DFT results

When tetragonal SrSnO3 (#140) (+3% (001) biaxial strain, out-of-plane dimension fixed) is calculated with PBEsol (remark: doubtful), the direction-averaged hole mass mh (harmonic mean) is 1.811 mₑ.
We ran r2SCAN+D3(BJ) on C10H4Cl5NO2S (#2) (-2% strain applied along the [001] axis) (remark: doubtful) and found that its direction-averaged hole mass mh (harmonic mean) is 3.415 mₑ.
We ran r2SCAN+rVV10 on La4PtO8 (#65) (in the La4NiO8 lattice) and found that its direction-averaged hole mass mh (harmonic mean) is 4.624 mₑ.
We ran PBEsol on ZnGa2SeTe3 (#5) (remark: doubtful) and found that its direction-averaged hole mass mh (harmonic mean) is 0.207 mₑ.